DFT results

optB88-vdW//rev-vdW-DF2 predicts that the reaction Rh(EtCp)(chd)(g) + 2 HCHO(g) → Rh(s) + C6H6(g) + 7/2 C2H2(g) + 2 CO(g) + 4 H2(g) (chd: 1,3-cyclohexadiene) (remark: this method missed its lab check, putting depositions too far uphill) has a ΔEel for the reaction of 8.80 eV, a reaction Gibbs energy at 200 °C with all gaseous species at partial pressures of 1 bar of 2.48 eV, a reaction Gibbs energy at 300 °C with all gaseous species at partial pressures of 1 bar of 1.40 eV and a reaction Gibbs energy at 400 °C with all gaseous species at partial pressures of 1 bar of 0.30 eV. PBEsol gives the band of the Si-H stretch of SiH bonded to two Si (one mode per cell) at the reacting site after the step Cl* + H* → HCl(g) (with both atoms from the first of two neighbouring top atoms that aren't dimerised (SiH-Cl and SiH-H); each site atom also has an outer H) on otherwise H-terminated Si(001)-2×1 (computational cell 2.4 nm² in area) (remark: the product may have lower forms) a mean length of the bonds involved in the stretch of 1.508 Å. TASK on r2SCAN geometries predicts that the F-43m GaAs host with selenium incorporated at 3.12% of the arsenic lattice positions (6.9×10²⁰ cm⁻³) (periodic dopants in the neutral charge state, lattice vectors of the r2SCAN-relaxed undoped host, spin-orbit effects omitted) (remark: the same calculation in HSE06 missed its lab check) has a calculated ΔEg (undoped host, same electron density, jellium background) of -0.015 eV. transition-state theory on HSE06-D3(BJ)//r2SCAN+rVV10 predicts that the etch step (*Ge)3Ge(OH) + HF(g) → (*Ge)2GeF(OH) + *GeH (HF breaking the Ge-Ge back bond) on slab of Ge(111) whose top-layer atoms are each capped with one H (simulation box with 1.25 nm² in-plane area) (remark: r2SCAN+rVV10 missed its lab check on barriers; a structure isn't fully relaxed) has a log10 of the reaction rate per free site in s⁻¹ from the gas phase at 1 Torr and 25 °C of -26.1, a log10 of the reaction rate per free site in s⁻¹ from the gas phase at 1 Torr and 250 °C of -13.6 and a log10 of the reaction rate per free site in s⁻¹ from the gas phase at 1 Torr and 600 °C of -6.9. r2SCAN+rVV10 gives a surface Ir atom (bonded to 9 Ir, and to S of the adsorbate; 1.1 Å below the adsorbate-free surface's top heavy atom) beside intact adsorbed MeSH on Ir(111)-(2×2)-O (θ = 1/4, fcc sites) (adsorbate coverage of 0.98 per nm²) a shortest Ir–Ir bond of 2.72 Å, a d_max(Ir–Ir) of 2.78 Å and an iridium–sulfur bond distance to the adsorbate of 2.32 Å. PBEsol ΔSCF on r2SCAN+rVV10 geometries gives an O atom (bonded to C and Al, and to Ga of the surface) of intact adsorbed AlMe2(OiPr) on amorphous InGaZnO4 bearing 6.9 OH groups per square nanometer (adsorbate coverage of 0.86 per nm²) (remark: not checked against measurements; one small patch, and a learned potential made the glass; the surface is metastable, as it has a lower form; a bond of the surface opens) an O 1s binding energy shift relative to O bonded to C and Al in gas-phase AlMe2(OiPr) of -0.07 eV. transition-state theory on rev-vdW-DF2//r2SCAN+rVV10 gives the reaction [C6H13S]* + Hf(NMe2)4 → NMe2* + [C6H13S]Hf(NMe2)3 (Hf(NMe2)4 = tetrakis(dimethylamido)hafnium) at a full inhibitor layer of hexanethiol (bound by HexSH → C6H13S* + ½ H2; 5.7 per nm²) on bare Ru(0001) surface (A = 1.57 nm², P = 10 Pa) (remark: not checked against measurements; from a constrained structure, not a true saddle; the final products' energy is unknown; with estimated vibrations) a log10 of the net rate per site in s⁻¹ at 150 °C, ignoring competing reactions of -94.8, a log10 of the net rate per site in s⁻¹ at 250 °C, ignoring competing reactions of -78.0 and a log10 of the net rate per site in s⁻¹ at 350 °C, ignoring competing reactions of -66.5. optB88-vdW//rev-vdW-DF2 gives CH3C(CH3)O adsorbed on Al-terminated γ-TiAl(110) (remark: the same calculation in rev-vdW-DF2 missed its lab check) a chemisorption or physisorption energy (negative if bound) of -1.70 eV and a formation energy relative to CH4(g), H2O(g) and H2(g) of 1.11 eV. DD-r2SCAN predicts that As on the Si site neighboring a vacant O site (As_Si–Va_O) in quartz (silicon(IV) oxide) in P3221 (M_tot = 0 μ_B at q = +1, M_tot = 1 μ_B at q = 0, metastable state at q = +1) (remark: such values missed their lab check) has a Franck–Condon shift dFC in charge state +1, from the geometry of charge state 0 of 2.05 eV and a Franck–Condon shift dFC in charge state 0, from the geometry of charge state +1 of 2.32 eV. transition-state theory on rev-vdW-DF2//r2SCAN+rVV10 gives imidazole adsorbed on amorphous Al2O3 with 7.2 OH per nm² (1.11 nm² cell) (remark: not checked against measurements; one patch of a glass that a learned potential made; the slab has a lower form) an Arrhenius desorption activation energy of the intact molecule at 250 °C of 1.32 eV, a log10 of the molecular desorption rate constant in s⁻¹ at 150 °C of 1.5, a log10 of the molecular desorption rate constant in s⁻¹ at 250 °C of 4.5, a log10 of the molecular desorption rate constant in s⁻¹ at 350 °C of 6.6 and a log10 of the molecular desorption rate constant in s⁻¹ at 450 °C of 8.0. transition-state theory on rev-vdW-DF2//r2SCAN+rVV10 gives the reaction N-H* + SiCl4 → N-SiCl3* + HCl on amorphous Si2N2O surface model with NH2, OH and NH groups at respective areal densities of 1.7, 3.4 and 3.4 nm⁻² (A = 1.18 nm², P = 10 Pa) (remark: this method missed its lab check on sticking probabilities; its edge-sharing tetrahedra may be unusually reactive; one patch of a glass that a learned potential made; the slab has a lower form) a log10[k(250 °C)/s⁻¹] for the adsorbed precursor state reacting of 6.2. r2SCAN predicts that chlorine substituting for oxygen in amorphous indium gallium zinc oxide (In:Ga:Zn = 1:3:6) (mean of the values at the individual sites) (remark: a learned potential made the glass; not checked against measurements; some of its traps are shallow in r2SCAN, and may ionise in a larger cell) has an Ec − ε(1+/1-) of -0.58 eV.